Simulation summary

low-density a-InGaZnO4 (ρ = 5.24 g/cm³), O atom (bonded to 2 In and 2 Zn; 3.53 Å from the defect) at interstitial H (charge +1; as a hydroxyl; nearest metals Zn at 2.5 Å, Zn at 2.6 Å, Zn at 2.6 Å, In at 2.7 Å and In at 3.2 Å) / LAK on r2SCAN geometries (remark: such values missed their lab check; a learned potential made the glass; includes a lasting rearrangement of the glass) / quadrupole coupling C_Q of ¹⁷O -1.54 MHz